DFT results

At the DFT-PBE level, rhombohedral Hf3Si3N8 in R3 (+2.25% axial strain along [0001] at fixed cross-section) shows a mean distance to the nearest neighbour of 1.818 Å, a shortest distance from Hf to its first shell of neighbours of 1.973 Å and a longest distance from Hf to its first shell of neighbours of 2.263 Å.
At the DFT-PBE level, cubic AuZn in Pm-3m (at the lattice parameters of AuCd) shows a mean distance to the nearest neighbour of 2.933 Å and a mean distance from the Zn site to its 8 nearest neighbours of 2.933 Å.
At the DFT-r2SCAN level, monoclinic Ta3VN4O4 in Cm (+3% axial strain along [010] at fixed cross-section) shows a mean distance to the nearest neighbour of 1.907 Å, a shortest distance from Ta to its first shell of neighbours of 1.868 Å and a longest distance from Ta to its first shell of neighbours of 2.294 Å.
According to DFT-PBEsol, a nanosheet of SnMo2S4TeSe has a mean distance to the nearest neighbour of 2.466 Å, a height between the outermost atoms of 3.760 Å, a lattice constant a of 3.262 Å, a lattice constant b of 18.44 Å and a mean distance from the Sn site to its 4 nearest neighbours of 2.602 Å.